InGaV2O6 in Pnma | r²SCAN+U | volume: 11.4 Å³/atom
TiCuSrS₃ in Cmcm | DFT-r2SCAN | volume: 19.2 Å³/atom